First-principles data

With HSE06 (partly with r2SCAN force constants) + T-matrix and Boltzmann transport, we obtain for substitutional Be on the C site (Be<sub>C</sub>) in 3C-SiC (F-43m) (neutral defect with 2 unpaired electrons, concentration 1 × 10²⁰ cm⁻³) (remark: the same calculation in r2SCAN missed its lab check; leaves out scattering by the defect's spin or reorientation; from a small supercell, whose images affect the defect strongly) an avg. phonon-defect relaxation rate 1/τ<sub>def</sub> (f = 2 THz) of 1.4 ns⁻¹, an avg. phonon-defect relaxation rate 1/τ<sub>def</sub> (f = 3 THz) of 12 ns⁻¹, an avg. phonon-defect relaxation rate 1/τ<sub>def</sub> (f = 4 THz) of 100 ns⁻¹, an avg. phonon-defect relaxation rate 1/τ<sub>def</sub> (f = 6 THz) of 280 ns⁻¹, an avg. phonon-defect relaxation rate 1/τ<sub>def</sub> (f = 8 THz) of 210 ns⁻¹ and an avg. phonon-defect relaxation rate 1/τ<sub>def</sub> (f = 12 THz) of 130 ns⁻¹.
Calculations on one Ar atom in amorphous phase of TiO<sub>2</sub> (transition-state structure in one cell's limiting constriction, whose centre lies 1.37 Å from the nearest atom of the undistorted network, shortest contact 2.49 Å from guest Ar to host O) with r2SCAN+rVV10 (remark: a learned potential made the glass; bonds of the glass change; what the saddle joins is unconfirmed; the barrier is only a lower bound for its path; a lower path may be missing; the top is approximate, as no saddle converged) yield a largest harmonic wavenumber of the guest species with the host immobilized of 260 cm^-1 and an ω<sub>harm</sub> of the guest (2nd highest mode, fixed host) of 170 cm^-1.
With r2SCAN on HSE06 geometries, we obtain for substitutional Fe on the Ga site (Fe<sub>Ga</sub>) in monoclinic InGaZnO<sub>4</sub> (P2/m) (Ga and Zn ordered in rows, charge +1, spin 2, about Cs symmetry, nucleus: In with 6 O at 2.13 to 2.33 Å, 3.66 Å from the atom with the most spin, mean of 2 alike) (remark: the sign means little, as η is near 1) an indium-115 quadrupole coupling constant eQV_zz/h of 180 MHz.
With harmonic transition-state theory on optB88-vdW//rev-vdW-DF2, we obtain for the elementary step SiH<sub>2</sub>Br<sub>2</sub>* + * → SiH<sub>2</sub>Br* + Br* on NbSi<sub>2</sub>(10-12) with Si termination (remark: the same calculation in rev-vdW-DF2 missed its lab check on barriers; it probably has a faster way to split) a log₁₀ of the forward rate constant k<sub>f</sub> (s⁻¹) at 200 °C of 10.8, a log₁₀ of the forward rate constant k<sub>f</sub> (s⁻¹) at 300 °C of 11.1, a log₁₀ of the forward rate constant k<sub>f</sub> (s⁻¹) at 400 °C of 11.3, a log10 k<sub>b</sub> (s⁻¹ per site, unit coverages) at 300 °C of 4.5 and a log10 of the reactive sticking probability at 300 °C of 0.0.
With HSE06, we obtain for Mo in an interstitial position (Mo<sub>i</sub>) in B-Ta<sub>2</sub>O<sub>5</sub> (chemical potentials referenced to the elemental phases) (remark: a lower state may be missing; an unsure finite-size correction; a hybrid suits this metal reservoir poorly; not checked against measurements) a formation energy at the VBM for charge state +6 of -15.22 eV.
With ωB97X-D3(BJ), we obtain for the gas-phase reaction MoO2Br2 + SiF(OH)(OSiH3)2 → MoO(OSiF(OSiH3)2)(OH)Br2 (second reactant: a molecular model of a silanol beside a fluoride; surface modeled: silica) a partial charge on the product's molybdenum atom (Hirshfeld scheme) of 0.89 e.
Calculations on substitutional Ti on the Hf site (Ti<sub>Hf</sub>) in orthorhombic HfO<sub>2</sub> (Pca2<sub>1</sub>) (spin-polarized, total moment 0 μB at charge state 0 and 1 μB at charge state -1) with DD-r2SCAN (remark: such values missed their lab check) yield a structural relaxation energy of the q = 0 state from the atomic positions of the q = -1 state of 1.10 eV, a S<sub>HR</sub> in charge state 0, from the geometry of charge state -1 of 22, an effective harmonic phonon energy of the q = 0 potential energy curve in the 0/-1 configuration coordinate diagram of 45 meV, a structural relaxation energy of the q = -1 state from the atomic positions of the q = 0 state of 1.16 eV, a S<sub>HR</sub> in charge state -1, from the geometry of charge state 0 of 24 and an effective harmonic phonon energy of the q = -1 potential energy curve in the 0/-1 configuration coordinate diagram of 43 meV.
Calculations on the reaction [C4H7O]* + Ru(tmm)(CO)3 → [C4H7O]Ru(tmm)(CO)2* + CO (Ru(tmm)(CO)3 = tricarbonyl(trimethylenemethane)ruthenium) at a full inhibitor layer of butanal (bound by butanal → C4H7O* + ½ H2; 3.8 per nm²), less one molecule per cell, on pristine Ru(0001) (1.57 nm² periodic slab model) with rev-vdW-DF2//r2SCAN+rVV10 (remark: not checked against measurements) yield a reaction energy from the separated reactants to the adsorbed products of -0.92 eV.